CaPtPdGa2 [P4/nmm], neutral Ga-on-Ca antisite, 30-atom cell / r²SCAN+D3(BJ) / near-Fermi-level density of states (DOS, window half-width ≈ 0.4 eV) 0.388 states/eV per atom
hexagonal Sc5Si3 [P6_3/mcm] / optB88-vdW / near-Fermi-level density of states (DOS, window half-width ≈ 0.4 eV) 0.704 states/eV per atom